When trigonal KNaPH (space group P3m1, No. 156) (+3% uniaxial strain along [11-20]) is calculated with HSEsol, the calculated VBM–CBM gap is 1.65 eV. When triclinic C11H8BrN3O (space group P-1, No. 2) (at 2 GPa) is calculated with MN15-L, the calculated VBM–CBM gap is 2.49 eV.